First-principles data

With PET-OMat-S (machine-learned potential), we obtain for a Ga atom occupying a Ge lattice site (Ga_Ge) (site 2 of 2) in Pt2Ge (P31m) (1 in every 9 substituted) an energy of substitution of -0.46 eV.